r2SCAN+U gives GaMnO6Te (C2/c, No. 15) a spontaneous magnetization of 0.49 T. r2SCAN meta-GGA predicts that Ti2CrCoRh2Al2 (P-4m2) has a spontaneous magnetization of 0.11 T and a spin polarization ratio at the Fermi level of -97 %. r2SCAN+U predicts that NiO4SrY (I4mm, No. 107) has a spontaneous magnetization of 0.14 T and a spin polarization ratio at the Fermi level of 100 %. r2SCAN meta-GGA predicts that GeRhTi (Ima2, No. 46) has a spontaneous magnetization of 0.14 T and a spin polarization ratio at the Fermi level of 4 %.